Calculated properties

crystal & symmetry & case & theory & remark & result \\
\hline
beta-Ga2O3 & - & In at the Ga position, octahedral Ga site, neutral & r²SCAN + T-matrix & not checked against measurements & lowest resonant phonon-scattering frequency, sharp or broad, from the scattering phase shifts 3.2 THz \\
3C-SiC & F-43m & B on Si's site next to B on Si's site, 3C polytype, charge -1, Cs symmetry, local vibrational mode: the highest of 4, mostly of atoms other than the defect's B and B, in a phonon gap & RPBE at r²SCAN's lattice & its lab check passed, but had no case like this & harm. freq. 714 cm⁻¹ \\
Ni substituting for Al at the coincidence interface of Al3Sc(111) with two sheets of graphene & - & one solute atom per 0.87 nm², matched at 3:16 surface cells, rotated by 30°, graphene strained by 1.8% and 1.8% & r²SCAN+rVV10 & not checked against measurements; an idealized interface, with no sites tried inside the graphene & ΔE_seg for the lowest-energy segregation site, bulk Al3Sc substitutional reference (negative = attractive) 0.53 eV \\
gaseous SiHBrI2 & - & name: bromodiiodosilane & G0W0@ωB97X-D3(BJ)//ωB97X-D3(BJ) & not checked against measurements & ionization energy of occupied level 9, counted from the highest, degenerate levels grouped 21.4 eV; ionization energy of occupied level 10, counted from the highest, degenerate levels grouped 22.2 eV; ionization energy of occupied level 11, counted from the highest, degenerate levels grouped 24.8 eV \\
AuAl2 & Fm-3m & Sb at the Au position, rich limits set by the pure elements or spontaneous vacancies, ignoring other compounds & optB86b-vdW on r²SCAN geometries & not checked against measurements & solution energy of Sb under Au-rich conditions, relative to bulk Sb 2.11 eV; solution energy of Sb under Al-rich conditions, relative to bulk Sb 0.79 eV \\
reaction of GaCl2(H2O)–OGa(OH)2(H2O) (model compound for Ga2O3) with HF and the H3O⁺ ion that cleaves the Ga–O linkage in water & - & 3 further explicit waters, etchant at 1 mol/L, its parts already together, a path on which the metal first binds the new group & PBE0-D3(BJ)/SMD//B3LYP-D4 & this method missed its lab check; the change with temperature is unreliable; rough, as its top isn't a saddle; the metal has fewer neighbors than in many solids, so may react far more easily than its film; the metal may hold too few waters; ωB97M-V's barriers on metals are below measured ones; forms with a further bridge, which can be much lower, were left out & log10(k_Eyring/s⁻¹) per bond at 80 °C with 1 mol/L pre-associated etchant 9.0 \\
aqueous [TaOF2(OH)2(H2O)]⁻ & - & octahedral, singlet & ωB97M-V/SMD//B3LYP-D4 with 12 explicit outer waters & - & summed IAO partial charge of the outer waters -0.13 e \\
amorphous In-Ga-O with In:Ga = 3:1 & - & In atom (bonded to 5 O and 1 H; to 7 O without the defect; 2.28 Å from the defect) at an O vacancy holding one H (charge +1; as H on metal; the missing O was bonded to 4 In; nearest metals In at 1.9 Å, In at 2.3 Å, In at 2.6 Å, In at 2.8 Å and In at 3.3 Å) & HSE06 on r²SCAN geometries & such values missed their lab check, which had only other elements; a learned potential made the glass & C_Q (e²qQ/h) of ¹¹⁵In -134 MHz \\
β-Si3N4(0001) bearing 6.0 NH2/nm² and 6.0 NH/nm², then modified with 0.7 added HF/nm² & - & recoil ejection of SiF(NH2) from the surface, kick along the outward normal to the group SiF(NH2) as a whole, which has 2 Si-N bonds to the surface and whose Si lies 1.57 Å below the highest atom, 1.50 nm² cell at 0 K & PBEsol on r²SCAN geometries & not checked against measurements & energy cost of removing a neutral SiF(NH2) group with both fragment and surface held rigid 8.73 eV \\
corundum (Al2O3) & - & Ga at the Al position neighboring N at the O position, charge -1, C1 symmetry, local vibrational mode: the only one & PBEsol at r²SCAN's lattice & its lab check passed, but had no case like this & harm. freq. 931 cm⁻¹ \\
the reaction Ti(CH3CH(CH3)O)4* → TiO(CH3CH(CH3)O)3* + CH3CHCH3* on N/Ti-terminated TiN(100) & - & - & r²SCAN+rVV10//rev-vdW-DF2 & the same calculation in rev-vdW-DF2 missed its lab check & activation energy from the adsorbed reactant 1.16 eV; apparent activation energy relative to the gas-phase reactant -3.45 eV \\
amorphous Ga-Zn-O with Ga:Zn = 1:1 & - & Zn atom (bonded to 4 O; 2.27 Å from the defect) at an O vacancy holding two H (charge 0; as two H on metals; the missing O was bonded to 2 Ga and 1 Zn; nearest metals Ga at 1.8 Å, Ga at 1.9 Å, Zn at 2.4 Å, Zn at 2.6 Å and Ga at 3.4 Å) & r²SCAN & such values missed their lab check; a learned potential made the glass; includes a lasting rearrangement of the glass; the sign means little, as η is near 1 & ⁶⁷Zn NMR quadrupolar coupling parameter C_Q -17.8 MHz; quadrupolar asymmetry parameter ηQ 0.98 \\